{"formula": "GaInSe₂", "case": "atomically thin sheet", "xc": "PET-OMAD-S+D3(BJ) (machine-learned potential)", "remark": "without LO-TO splitting", "highest optical phonon frequency at Γ [cm^-1]": 270}
{"formula": "cubic MnN₂O₆", "sg": "Pa3̄, no. 205", "case": "[111] axis strained uniaxially by -2%", "xc": "GGA-PBEsol", "total magnetic moment per atom [Bohr magnetons per atom]": 0.56}